[DFT-PBE] CaPb3I8, freestanding sheet, biaxially strained in plane by +3%: strain energy = 6.411 meV/atom, avg. in-plane σ_2D (tension > 0) = 0.519 N/m
[PET-OMAD-S (machine-learned potential)] tetragonal rutile vanadium dioxide, biaxial ε_∥ = -0.5%, (001) plane: strain energy = 0.678 meV/atom, average in-plane normal stress (+ tensile, − compressive) = -2.331 GPa
[CHGNet 0.3.0 (machine-learned potential)] KCuZrS3 (Cmcm), biaxial ε_∥ = +1%, (100) plane: strain energy = 0.868 meV/atom, average in-plane normal stress (+ tensile, − compressive) = 0.635 GPa
[GFN1-xTB (tight binding)] In5AlN6 (R3), -1.2% biaxial strain in the (0001) plane: strain energy = 2.139 meV/atom, average in-plane normal stress (+ tensile, − compressive) = -1.760 GPa
[DFT-PBE] strontium hydride fluoride (SrHF) (F-43m), (001) biaxial strain, ε_∥ = +1.5%, ε_⊥ = 0: strain energy = 2.723 meV/atom, average in-plane normal stress (+ tensile, − compressive) = 1.665 GPa
[DFT-PBE] CdZnNbVO7 (P1), (001) biaxial strain, ε_∥ = -3%, ε_⊥ = 0 (remark: doubtful): strain energy = 17.24 meV/atom
[PET-OMat-S (machine-learned potential)] ferric oxide (Fe2O3) (R-3c), biaxial ε_∥ = -0.8%, (0001) plane: strain energy = 1.529 meV/atom, average in-plane normal stress (+ tensile, − compressive) = -2.849 GPa
[PBE+D3] ordered HgS0.6Se0.2Te0.2 (R3m), biaxial ε_∥ = -3%, (0001) plane: strain energy = 11.86 meV/atom, average in-plane normal stress (+ tensile, − compressive) = -2.193 GPa
[PET-OMat-S (machine-learned potential)] Ge5SnN8 (Pm), +1% biaxial strain in the (100) plane: strain energy = 2.366 meV/atom, average in-plane normal stress (+ tensile, − compressive) = 2.789 GPa
[DFT-r2SCAN] ordered Mg0.5Zn0.5O (P-4m2), biaxial ε_∥ = -1.5%, (001) plane: strain energy = 1.824 meV/atom, average in-plane normal stress (+ tensile, − compressive) = -1.689 GPa
[DFT-PBEsol] Ge2NPO (Cc), +3.6% biaxial strain in the (001) plane: strain energy = 14.20 meV/atom, average in-plane normal stress (+ tensile, − compressive) = 3.847 GPa
[MEAM (force field)] CuCo7 (P4/mmm), biaxial ε_∥ = -1.5%, (001) plane: strain energy = 4.118 meV/atom, average in-plane normal stress (+ tensile, − compressive) = -3.925 GPa
[DFT (LDA)] Pb2SSe (P4/mmm), +2.4% biaxial strain in the (110) plane: strain energy = 14.21 meV/atom, average in-plane normal stress (+ tensile, − compressive) = 3.461 GPa
[PET-OMat-S (machine-learned potential)] Hg4Zn2Se3Te3 (Pm), biaxial ε_∥ = +2%, (100) plane: strain energy = 4.937 meV/atom, average in-plane normal stress (+ tensile, − compressive) = 1.249 GPa
[DFT-PBEsol] ordered Ba0.5Sr0.5O (R-3m), applied [0001]–[11-20] shear of +2.25%: strain energy = 1.495 meV/atom, shear stress = 1.155 GPa
[DFT-PBE] HgZnO2 (Cmmm), +3.6% uniaxial strain along [100], other dimensions held: strain energy = 6.301 meV/atom, uniaxial tensile stress (negative in compression) = 3.664 GPa
[MACE-MPA-0 (machine-learned potential)] ZrNbN2 (P-6m2), -0.5% biaxial strain in the (0001) plane: strain energy = 0.993 meV/atom, average in-plane normal stress (+ tensile, − compressive) = -2.801 GPa
[SevenNet-l3i5 (machine-learned potential)] ThTc2Si2 (I4/mmm), biaxial ε_∥ = +0.8%, (001) plane: strain energy = 1.149 meV/atom, average in-plane normal stress (+ tensile, − compressive) = 1.286 GPa
[CHGNet 0.3.0 (machine-learned potential)] ordered Sc0.75Al0.25N (Pm), uniaxial strain ∥ [100]: +2% (remark: doubtful): strain energy = 3.212 meV/atom, uniaxial tensile stress (negative in compression) = 3.073 GPa
[DFT (LDA)] ReWS2Se2 (P-6m2), uniaxial strain ∥ [1-100]: -2% (remark: doubtful: it includes the strain energy of another functional's geometry): strain energy = -11.28 meV/atom
[PBE+D4] aluminum nitride (AlN), biaxial ε_∥ = +0.75%, (0001) plane: strain energy = 1.642 meV/atom, average in-plane normal stress (+ tensile, − compressive) = 3.322 GPa
[CHGNet 0.3.0 (machine-learned potential)] La3Ti2N3O4 (I-4m2), biaxial ε_∥ = -1.5%, (001) plane: strain energy = 4.180 meV/atom, average in-plane normal stress (+ tensile, − compressive) = -3.591 GPa
[DFT-PBE] tungsten trioxide (WO3) (P-42_1m), (001) biaxial strain, ε_∥ = +1.5%, ε_⊥ = 0 (remark: doubtful): strain energy = 5.924 meV/atom
[GFN1-xTB (tight binding)] ordered Sn0.25Si0.75 (R3m), biaxial ε_∥ = +3%, (0001) plane: strain energy = 17.78 meV/atom, average in-plane normal stress (+ tensile, − compressive) = 3.731 GPa